Calculated properties

1. Sr4PbSe5 (space group I4/m): SevenNet-l3i5 (machine-learned potential) formation energy -1.8 eV per atom
2. ordered Mg2Al1.5Ga0.5S5 (space group Cm): TM (remark: doubtful: it includes the strain energy of another functional's geometry) formation energy -1.3 eV per atom
3. BaMgAuZn (space group R3m): mBEEF (remark: doubtful: it includes the strain energy of another functional's geometry) formation energy -0.5 eV per atom
4. TaNb6Ru7 (space group C2/m): BEEF-vdW (remark: doubtful: it includes the strain energy of another functional's geometry) formation energy -0.3 eV per atom
5. MgZn2CdSSeTe2 (space group P1): PBEsol formation energy -0.6 eV per atom
6. strontium metavanadate (space group C2/m): PBEsol formation energy -2.6 eV per atom
7. GeAs5 (space group C2/m): r2SCAN formation energy 0.2 eV per atom
8. Au2AgZn (space group P4/mmm): PET-MAD-S 1.6 (machine-learned potential) formation energy -0.2 eV per atom
9. Y2CuSe (space group Cmcm): PET-OMAD-S (machine-learned potential) formation energy -1.1 eV per atom
10. Mo2Se3Te (space group P-1): HSE06+D3(BJ) formation energy -0.6 eV per atom
11. Cs2VF2Br4 (space group I4/mmm): r2SCAN formation energy -2.2 eV per atom
12. NbRuNiAl (space group F-43m): LDA (remark: doubtful: it includes the strain energy of another functional's geometry) formation energy -0.4 eV per atom